Computed values

According to HISS, a C vacancy near the interface of SiO2 on the polar faces of 4H-SiC (model 3) (3.2 Å into the 4H-SiC from interface 2, the C face, (000-1), of 4H-SiC against SiO2, at a site bonded to 4 Si) (remark: one site in one model; a metastable level in HSE06; the carrier is trapped on other atoms nearby; involves a charge that breaks a bond of the interface's own; the same calculation in HSE06 missed its lab check) has a -1/-2 trap level above the valence band edge of 4H-SiC of 2.97 eV.